Computed values

Compound  Symmetry  System  Functional  Remark  Average band velocity magnitude at E_F [10⁵ m/s]
Ca2AuSn  P4/mmm  -  r2SCAN+SOC  doubtful  7.578
InZnMg₂  Cmmm, No. 65  on the lattice of Mg2AuIn  r2SCAN+rVV10  doubtful  10.24